We ran r2SCAN on SnLa3 (Pm-3m, No. 221) and found that its density is 6.91 g/cm³, its energy above competing phases is -1 meV/atom, its cohesive energy is 4.32 eV/atom and its states at Fermi level is 1.24 per eV per atom.
When GaHg2LiSe4 (I-4, No. 82) is calculated with r2SCAN+rVV10, the density is 6.43 g/cm³, the energy above competing phases is 15 meV/atom and the cohesive energy is 2.75 eV/atom.
We ran r2SCAN on Fe (Im-3m, No. 229) (spin polarization neglected) and found that its density is 9.14 g/cm³, its cohesive energy is 3.61 eV/atom and its states at Fermi level is 2.646 per eV per atom. When Fe (Im-3m) is measured, the density is 7870 kg/m³ (at STP). When Fe (bcc, Im-3m) is measured, the cohesive energy is 4.28 eV per atom (extrapolated to 0 K).
We ran r2SCAN on Sn2Sr (P6_3mc, No. 186) and found that its density is 5.31 g/cm³, its energy above competing phases is -45 meV/atom, its cohesive energy is 3.38 eV/atom and its states at Fermi level is 0.07 per eV per atom.
We ran r2SCAN on CuLa2RbTe4 (Cmcm, No. 63) and found that its density is 5.43 g/cm³, its energy above competing phases is 8 meV/atom and its cohesive energy is 4.18 eV/atom.
We ran r2SCAN on CsRbN6 (R-3m, No. 166) and found that its density is 3.14 g/cm³ and its cohesive energy is 3.92 eV/atom.
We ran r2SCAN on SnLiSb (R3m, No. 160) and found that its density is 5.11 g/cm³, its cohesive energy is 2.74 eV/atom and its states at Fermi level is 0.139 per eV per atom.
When AlSiTe3 (P-31m, No. 162) is calculated with r2SCAN+D4, the density is 4.95 g/cm³ and the energy above competing phases is -21 meV/atom.
We ran r2SCAN+rVV10 on LaTeCl (P4/nmm, No. 129) and found that its density is 5.89 g/cm³, its energy above competing phases is -24 meV/atom and its cohesive energy is 5.05 eV/atom.
When CdHf2N (P6_3/mmc, No. 194) is calculated with r2SCAN, the density is 11.97 g/cm³, the cohesive energy is 5.66 eV/atom and the states at Fermi level is 0.333 per eV per atom.
When MoHfSb4 (Cm, No. 8) is calculated with r2SCAN, the density is 9.12 g/cm³, the energy above competing phases is -5 meV/atom, the cohesive energy is 3.93 eV/atom and the states at Fermi level is 0.07 per eV per atom.
We ran r2SCAN+rVV10 on HgI4 (C2/c, No. 15) (spin polarization neglected) and found that its density is 5.60 g/cm³, its cohesive energy is 1.44 eV/atom and its states at Fermi level is 0.155 per eV per atom.